At the transition-state theory on ωB97M-V//r²SCAN+rVV10 level, trichloro(cyclopentadienyl)hafnium adsorbed on a full inhibitor layer of (dimethylamino)trimethylsilane (bound by SiMe3(NMe2) + H* → SiC3H9* + C2H7N; 2.8 per nm²), less one molecule per cell, on OH-terminated amorphous SiO2 (4.1 OH nm⁻²) (1.45 nm² surface unit cell, gas-phase pressure of 10 Pa) (remark: not checked against measurements; one patch of a glass that a learned potential made; the slab has a lower form; with estimated vibrations) shows a log₁₀ of the equilibrium fractional surface coverage of the undissociated molecule at 250 °C, reactions excluded of -6.6.